Simulation summary

r²SCAN+rVV10 gives the (210) surface of In5AsP4 in I-4 a specific surface energy of 0.81 J m⁻².
r²SCAN gives the (21$\bar{3}$0) MgKAsO$_{4}$ surface in P6$_{3}$ (remark: perhaps lowered by a distortion) a specific surface energy of 0.86 J m⁻².
r²SCAN predicts that the (20-23) surface of CaBe3O4 in P-62c has a specific surface energy of 1.12 J m⁻².
r²SCAN+rVV10 gives the (116) PbCs$_{2}$Cl$_{2}$F$_{2}$ surface in I4/mmm a specific surface energy of 0.26 J m⁻².
r²SCAN+rVV10 predicts that the (114) surface of AgInSnSe4 in I-4 has a specific surface energy of 0.63 J m⁻².
r²SCAN gives the (11$\bar{1}$) pseudowollastonite-type SrGeO$_{3}$ surface in C2/c a specific surface energy of 0.76 J m⁻².
r²SCAN gives the (130) surface of Zr5N4 in I4/m a specific surface energy of 1.65 J m⁻².
r²SCAN+rVV10 predicts that the (100) FeSbSe surface in P2$_{1}$/c (no spin) has a specific surface energy of 1.32 J m⁻².
r²SCAN predicts that the (001) MoO$_{3}$ surface in Pbcn has a specific surface energy of 0.29 J m⁻².
r²SCAN gives the (230) WMg$_{3}$N$_{4}$ surface in Pmn2$_{1}$ a specific surface energy of 1.33 J m⁻².
r²SCAN gives the tetragonal HgGa2GeAs4(110) surface in I-4 a specific surface energy of 0.60 J m⁻².
r²SCAN+rVV10 gives the (10$\bar{1}$1) Bi$_{4}$Ir$_{3}$NiHf$_{3}$Lu surface in R3m (no spin) a specific surface energy of 1.73 J m⁻².
r²SCAN+rVV10 gives the (100) NiHfGe surface in F$\bar{4}$3m (no spin) a specific surface energy of 2.53 J m⁻².
r²SCAN gives the (21$\bar{3}$1) SnIn$_{3}$O$_{6}$ surface in R$\bar{3}$ a specific surface energy of 0.64 J m⁻².
r²SCAN gives the (010) surface of CdTa2O6 in Pnma a specific surface energy of 1.19 J m⁻².
r²SCAN predicts that the (100) ZnGd$_{3}$O surface in Pm$\bar{3}$m has a specific surface energy of 0.97 J m⁻².